DFT results

amorphous mixed oxide of indium, gallium and zinc in the atomic proportions 3:1:2, O atom (bonded to 3 In and 1 Zn; 3.45 Å from the defect) at an O vacancy (charge +2; the missing O was bonded to 2 In and 1 Zn; nearest metals Zn at 2.0 Å, In at 2.3 Å, In at 2.6 Å, Ga at 3.2 Å and Zn at 3.3 Å) by LAK on r²SCAN geometries (remark: such values missed their lab check; a learned potential made the glass) => quadrupole coupling C_Q of ¹⁷O 4.01 MHz
amorphous mixed oxide of indium, gallium and zinc in the atomic proportions 3:1:1, O atom (bonded to 3 In and 1 Zn; 3.24 Å from the defect) at an O vacancy holding one H (charge +1; as H on metal; the missing O was bonded to 1 In and 3 Zn; nearest metals Zn at 2.0 Å, Zn at 2.1 Å, Zn at 2.4 Å, In at 2.5 Å and In at 3.0 Å) by r²SCAN (remark: such values missed their lab check; a learned potential made the glass) => quadrupole coupling C_Q of ¹⁷O -2.06 MHz, field-gradient asymmetry η 0.31
amorphous mixed oxide of indium, gallium and zinc in the atomic proportions 1:1:2, O atom (bonded to 1 In and 3 Zn; 2.06 Å from the defect) at an O vacancy (charge +2; the missing O was bonded to 2 In and 2 Zn; nearest metals Zn at 1.7 Å, In at 2.6 Å, Ga at 3.0 Å, Zn at 3.1 Å and Zn at 3.2 Å) by LAK on r²SCAN geometries (remark: such values missed their lab check; a learned potential made the glass; includes a lasting rearrangement of the glass) => quadrupole coupling C_Q of ¹⁷O 4.00 MHz
amorphous mixed oxide of indium, gallium and zinc in the atomic proportions 5:1:3, O atom (neighbours Ga at 1.84 Å (which has 4 O), Zn at 1.96 Å (4 O), In at 2.01 Å (5 O); 2.9 Å from the defect) at an O vacancy holding one H (charge +1; as H on metal; the missing O was bonded to 2 In and 2 Zn; nearest metals Zn at 1.7 Å, In at 2.5 Å, In at 2.7 Å, Zn at 2.8 Å and Ga at 3.1 Å) by HSE06 on r²SCAN geometries (remark: such values missed their lab check; a learned potential made the glass; includes a lasting rearrangement of the glass) => quadrupole coupling C_Q of ¹⁷O 4.93 MHz, field-gradient asymmetry η 0.49
amorphous In-Ga-Zn oxide (In:Ga:Zn = 1:2:1), O atom (bonded to 3 Ga; 3.45 Å from the defect) at an O vacancy (charge +2; the missing O was bonded to 2 Ga and 1 Zn; nearest metals Zn at 2.1 Å, Ga at 2.7 Å, Ga at 2.9 Å, Ga at 3.3 Å and Ga at 3.3 Å) by HSE06 on r²SCAN geometries (remark: such values missed their lab check; a learned potential made the glass; includes a lasting rearrangement of the glass) => quadrupole coupling C_Q of ¹⁷O 5.74 MHz
amorphous InGaZnO4 of low density (5.53 g/cm³), O atom (bonded to 2 Ga and 1 Zn at 1.80 to 2.00 Å), defect-free, quenched sample 2 by LAK on r²SCAN geometries (remark: such values missed their lab check; a learned potential made the glass) => quadrupole coupling C_Q of ¹⁷O -3.87 MHz
amorphous GaZnO_x (Ga/Zn = 1/1), O atom (bonded to 2 Ga and 1 Zn at 1.85 to 1.98 Å), defect-free, quenched sample 1 by HSE06 on r²SCAN geometries (remark: such values missed their lab check; a learned potential made the glass) => quadrupole coupling C_Q of ¹⁷O -5.37 MHz
amorphous In-Ga oxide (In:Ga = 3:1), O atom (bonded to 3 Ga; 3.00 Å from the defect) at an O vacancy holding one H (charge +1; as H on metal; the missing O was bonded to 1 In and 2 Ga; nearest metals Ga at 1.7 Å, In at 2.2 Å, Ga at 2.4 Å, Ga at 2.7 Å and Ga at 3.5 Å) by r²SCAN (remark: such values missed their lab check; a learned potential made the glass) => quadrupole coupling C_Q of ¹⁷O 7.13 MHz, field-gradient asymmetry η 0.36
amorphous In-Ga-Zn oxide (In:Ga:Zn = 4:2:3), O atom (bonded to 4 In; 3.37 Å from the defect) at an O vacancy holding one H (charge +1; as H on metal; the missing O was bonded to 3 In and 1 Zn; nearest metals In at 2.1 Å, In at 2.3 Å, Zn at 2.4 Å, In at 2.7 Å and Zn at 3.1 Å) by r²SCAN (remark: such values missed their lab check; a learned potential made the glass) => quadrupole coupling C_Q of ¹⁷O 2.58 MHz, field-gradient asymmetry η 0.86
amorphous Ga₂O₃ (a-Ga₂O₃), O atom (bonded to 3 Ga at 1.83 to 1.99 Å) (the highest in coupling of 3 such), defect-free, quenched sample 2 by LAK on r²SCAN geometries (remark: such values missed their lab check; a learned potential made the glass) => quadrupole coupling C_Q of ¹⁷O 6.61 MHz
amorphous In-Ga-Zn oxide (In:Ga:Zn = 10:1:1), O atom (bonded to 2 In and 1 Ga at 1.83 to 2.30 Å), defect-free, quenched sample 3 by LAK on r²SCAN geometries (remark: such values missed their lab check; a learned potential made the glass) => quadrupole coupling C_Q of ¹⁷O 4.17 MHz
amorphous In-Ga-Zn oxide (In:Ga:Zn = 2:1:1), O atom (bonded to 3 In and 1 Zn; 3.72 Å from the defect) at interstitial H (charge +1; as a hydroxyl; nearest metals Zn at 2.6 Å, In at 2.6 Å, In at 2.6 Å, Zn at 3.0 Å and Ga at 3.0 Å) by r²SCAN (remark: such values missed their lab check; a learned potential made the glass) => quadrupole coupling C_Q of ¹⁷O 1.73 MHz, field-gradient asymmetry η 0.83
amorphous mixed oxide of indium, gallium and zinc in the atomic proportions 5:1:6, O atom (bonded to 1 In and 2 Zn; 3.95 Å from the defect) at interstitial H (charge +1; as a hydroxyl; nearest metals Zn at 2.6 Å, In at 2.7 Å, In at 2.7 Å, In at 2.9 Å and Zn at 2.9 Å) by HSE06 on r²SCAN geometries (remark: such values missed their lab check; a learned potential made the glass) => quadrupole coupling C_Q of ¹⁷O -2.64 MHz
amorphous In-Ga-Zn oxide (In:Ga:Zn = 1:3:2), O atom (bonded to 1 In, 1 Ga and 2 Zn; 2.98 Å from the defect) at interstitial H (charge -1; as H on metal; nearest metals Zn at 1.6 Å, Ga at 2.2 Å, Zn at 2.7 Å, Ga at 2.9 Å and In at 3.0 Å) by HSE06 on r²SCAN geometries (remark: such values missed their lab check; a learned potential made the glass; usually not the lowest form at this charge) => quadrupole coupling C_Q of ¹⁷O 3.30 MHz
amorphous InZnO_x (In/Zn = 1/2), O atom (bonded to 3 In and 1 Zn; 3.20 Å from the defect) at an O vacancy holding one H (charge +1; as H on metal; the missing O was bonded to 3 In and 1 Zn; nearest metals Zn at 2.1 Å, In at 2.1 Å, In at 2.6 Å, In at 3.1 Å and In at 3.2 Å) by LAK on r²SCAN geometries (remark: such values missed their lab check; a learned potential made the glass) => quadrupole coupling C_Q of ¹⁷O -1.35 MHz
amorphous mixed oxide of indium, gallium and zinc in the atomic proportions 2:1:3, O atom (bonded to 2 In and 2 Zn at 2.04 to 2.15 Å), defect-free, quenched sample 2 by HSE06 on r²SCAN geometries (remark: such values missed their lab check; a learned potential made the glass) => quadrupole coupling C_Q of ¹⁷O -3.06 MHz
amorphous In-Ga-Zn oxide (In:Ga:Zn = 1:3:6), O atom (bonded to 4 Zn; 3.72 Å from the defect) at interstitial H (charge -1; as a hydroxyl; nearest metals Zn at 2.4 Å, Zn at 2.4 Å, In at 2.6 Å, Zn at 2.7 Å and Zn at 2.7 Å) by HSE06 on r²SCAN geometries (remark: such values missed their lab check; a learned potential made the glass; metals trap two of the electrons, and in HSE06 such forms are almost never as stable as charge +1) => quadrupole coupling C_Q of ¹⁷O 2.90 MHz
amorphous In-Ga-Zn oxide (In:Ga:Zn = 2:2:1), O atom (bonded to 3 In and 1 Zn; 2.71 Å from the defect) at interstitial H (charge -1; as H on metal; nearest metals Zn at 1.9 Å, In at 1.9 Å, In at 2.1 Å, In at 3.2 Å and In at 3.3 Å) by LAK on r²SCAN geometries (remark: such values missed their lab check; a learned potential made the glass; usually not the lowest form at this charge) => quadrupole coupling C_Q of ¹⁷O 1.73 MHz
amorphous mixed oxide of indium, gallium and zinc in the atomic proportions 3:2:1, O atom (bonded to 1 In, 1 Ga and 1 Zn; 3.28 Å from the defect) at interstitial H (charge -1; as H on metal; nearest metals In at 1.7 Å, In at 2.0 Å, Ga at 2.6 Å, Ga at 2.7 Å and Ga at 3.5 Å) by HSE06 on r²SCAN geometries (remark: such values missed their lab check; a learned potential made the glass; usually not the lowest form at this charge) => quadrupole coupling C_Q of ¹⁷O 4.32 MHz
amorphous mixed oxide of indium, gallium and zinc in the atomic proportions 1:4:1, O atom (bonded to 3 Ga; 3.79 Å from the defect) (the 3rd highest in coupling of 3 such) at interstitial H (charge -1; as a hydroxyl; nearest metals Ga at 2.4 Å, In at 2.4 Å, Ga at 2.6 Å, Ga at 2.7 Å and Ga at 3.3 Å) by r²SCAN (remark: such values missed their lab check; a learned potential made the glass; metals trap two of the electrons, and in HSE06 such forms are almost never as stable as charge +1; includes a lasting rearrangement of the glass) => quadrupole coupling C_Q of ¹⁷O 3.72 MHz, field-gradient asymmetry η 0.33
amorphous InZnO_x (In/Zn = 1/1), O atom (bonded to 2 In and 2 Zn at 1.91 to 2.18 Å), defect-free, quenched sample 2 by HSE06 on r²SCAN geometries (remark: such values missed their lab check; a learned potential made the glass) => quadrupole coupling C_Q of ¹⁷O 1.47 MHz
amorphous InGaO_x (In/Ga = 1/5), O atom (neighbours Ga at 1.86 Å (which has 4 O), Ga at 1.90 Å (4 O), In at 2.10 Å (5 O); 2.21 Å from the defect) at an O vacancy holding one H (charge +1; as H on metal; the missing O was bonded to 3 Ga; nearest metals Ga at 1.9 Å, Ga at 2.1 Å, Ga at 2.3 Å, In at 3.0 Å and Ga at 3.4 Å) by r²SCAN (remark: such values missed their lab check; a learned potential made the glass) => quadrupole coupling C_Q of ¹⁷O 5.71 MHz, field-gradient asymmetry η 0.74
amorphous mixed oxide of indium, gallium and zinc in the atomic proportions 2:3:1, O atom (bonded to 3 In and 1 Ga at 1.90 to 2.62 Å), defect-free, quenched sample 2 by HSE06 on r²SCAN geometries (remark: such values missed their lab check; a learned potential made the glass) => quadrupole coupling C_Q of ¹⁷O 4.39 MHz
amorphous mixed oxide of indium, gallium and zinc in the atomic proportions 2:1:2, O atom (bonded to 2 In and 2 Zn at 1.96 to 2.16 Å), defect-free, quenched sample 3 by r²SCAN (remark: such values missed their lab check; a learned potential made the glass; the sign means little, as η is near 1) => quadrupole coupling C_Q of ¹⁷O -2.75 MHz, field-gradient asymmetry η 0.96
amorphous InZnO_x (In/Zn = 1/3), O atom (bonded to 2 In and 2 Zn at 1.99 to 2.18 Å) (the lower in coupling of 2 such), defect-free, quenched sample 3 by HSE06 on r²SCAN geometries (remark: such values missed their lab check; a learned potential made the glass) => quadrupole coupling C_Q of ¹⁷O -2.01 MHz
amorphous Ga-Zn oxide (Ga:Zn = 5:1), O atom (bonded to 3 Ga; to 2 Ga and 1 Zn without the defect; 2.08 Å from the defect) at an O vacancy (charge +2; the missing O was bonded to 2 Ga and 1 Zn; nearest metals Ga at 2.0 Å, Zn at 2.4 Å, Ga at 2.9 Å, Ga at 3.0 Å and Ga at 3.1 Å) by LAK on r²SCAN geometries (remark: such values missed their lab check; a learned potential made the glass; includes a lasting rearrangement of the glass) => quadrupole coupling C_Q of ¹⁷O 6.53 MHz
amorphous In-Ga-Zn oxide (In:Ga:Zn = 4:1:1), O atom (bonded to 2 In and 2 Zn at 1.99 to 2.25 Å), defect-free, quenched sample 1 by r²SCAN (remark: such values missed their lab check; a learned potential made the glass; the sign means little, as η is near 1) => quadrupole coupling C_Q of ¹⁷O -1.55 MHz, field-gradient asymmetry η 0.97